[DFT-LDA] InVP₂Cl₂ in Pm, monoclinic (remark: doubtful: it includes the strain energy of another functional's geometry): formation energy = -0.55 eV atom⁻¹
[MACE-MPA-0 (machine-learned potential)] Ta₃W₂Ru₅ in P4/mmm, tetragonal: formation energy = -0.13 eV atom⁻¹
[SCAN] Li2VNbO6 in R-3 (remark: doubtful: it includes the strain energy of another functional's geometry): formation energy = -2.66 eV atom⁻¹
[MACE-MPA-0 (machine-learned potential)] RuNiSi2 in Pmn21: formation energy = -0.59 eV atom⁻¹
[SevenNet-0 (machine-learned potential)] Sc₂SeTe₂ in R3̄m, rhombohedral (remark: doubtful: it includes the strain energy of another functional's geometry): formation energy = -1.39 eV atom⁻¹
[DFT (PBE)] SrSnZr₂O₆ in P4/mmm, tetragonal: formation energy = -2.81 eV atom⁻¹
[DFT (PBE)] HfSiO₄ in P4̄m2, tetragonal: formation energy = -2.62 eV atom⁻¹; vs lab value: HfSiO4 (hafnon (zircon structure), I41/amd): formation enthalpy = -2050.6 kJ/mol (298 K, drop solution calorimetry)
[LAK] TaVO₅ in Pm, monoclinic (remark: doubtful: it includes the strain energy of another functional's geometry): formation energy = -2.78 eV atom⁻¹